{"compound": "Ti2SiGe", "space_group": "P21/m", "system": "(001) biaxial strain, ε = +0.5%", "method": "DFT (PBEsol)", "longest Si bond length in the first coordination shell [angstrom]": 2.830, "strain component in the direction normal to (001) [%]": -0.466}
{"compound": "Ge2Si", "space_group": "C2/m", "system": "at 2 GPa", "method": "DFT (PBE)", "longest Si bond length in the first coordination shell [angstrom]": 2.417, "volumetric strain [%]": -2.649}
{"compound": "Pd2GeSi", "space_group": "Pmn21", "system": "-3% biaxial strain in the (010) plane", "method": "DFT (PBEsol)", "longest Si bond length in the first coordination shell [angstrom]": 2.891, "strain component in the direction normal to (010) [%]": 3.692}
{"compound": "cobalt nickel silicide Co3NiSi8", "space_group": "Cmmm", "system": "(010) biaxial strain, ε = -1%", "method": "DFT (PBE)", "longest Si bond length in the first coordination shell [angstrom]": 2.348, "strain component in the direction normal to (010) [%]": 1.272}